Simulation summary

NbMoRuPt (space group F-43m) was studied in PET-OMat-S (machine-learned potential), where its formation energy per atom equals 0.02 eV per atom.
intermetallic Ba$_2$PtCu (space group #11) was studied in PET-OMAD-S (machine-learned potential), where its shear modulus (VRH average) equals 15.67 GPa, its E$_{Hill}$ equals 40.61 GPa, its relative total energy (R3m phase taken as zero) equals 3.07 meV per atom, its Hill-averaged Poisson ratio equals 0.296, its longitudinal sound speed in the polycrystalline material equals 2.662 km/s and its transverse elastic wave velocity in the polycrystal equals 1.434 km/s.
Within rigid-ion Morse (force field), kyanite (Al$_2$SiO$_5$) (+2% biaxial strain in the (001) plane) (remark: doubtful: a label or description may not fit the structure that was computed) is found to have a total energy per atom referenced to zero strain of 7.420 meV per atom and an average in-plane normal stress (+ tensile, − compressive) of 6.311 GPa.
strontium chromium oxide (SrCr$_2$O$_5$) (space group #11) was studied in DFT (PBEsol), where its net magnetic moment μ equals 0.00 μB per atom.
Within DFT (PBEsol), sodium scandium tungsten oxide (NaScW$_2$O$_8$) (space group #164) is found to have a shear modulus (VRH average) of 13.85 GPa, an E$_{Hill}$ of 37.59 GPa, a c$_{11}$ of 104.1 GPa, a c$_{12}$ of 58.21 GPa and a c$_{13}$ of 21.87 GPa.
Within OFR2, tantalum platinum silicide (Ta$_2$PtSi$_2$) (space group #71) is found to have a DOS within ~0.2 eV of E$_F$ of 0.303 states/eV per atom.
Within DFT (LDA), intermetallic Co$_4$PtNi$_3$ (space group #12) (-2.25% biaxial strain in the (100) plane) is found to have a net magnetic moment μ of 1.07 μB per atom.
potassium gold copper telluride (K$_2$AuCuTe$_2$) (space group #12) was studied in hybrid DFT (HSE06), where its average nearest-neighbor distance at the 9-coordinate K site equals 3.698 Å.
La$_3$Si$_2$C$_2$ (space group #139) was studied in DFT (r2SCAN) (remark: without LO-TO splitting), where its highest-frequency Γ mode without LO–TO splitting equals 776 cm-1.
intermetallic Pt$_6$Cu$_3$AlIn$_2$ (space group #12) was studied in DFT (LDA) (remark: doubtful: it includes the strain energy of another functional's geometry), where its formation energy per atom equals -0.44 eV per atom.
indium tin antimonide (InSnSb) (space group #107) was studied in hybrid DFT (HSE06), where its DOS within ~0.2 eV of E$_F$ equals 0.448 states/eV per atom and its average band velocity magnitude at E$_F$ equals 12.30 10⁵ m/s.
strontium tin lead oxide (Sr$_8$SnPbO$_{12}$) (space group #148) (+2% uniaxial strain along [11-20], other dimensions held) was studied in DFT (r2SCAN), where its nearest-neighbor distance averaged over all atoms equals 2.298 Å, its minimum distance from Sr to its nearest neighbors equals 2.483 Å and its maximum first-shell bond length around strontium equals 3.013 Å.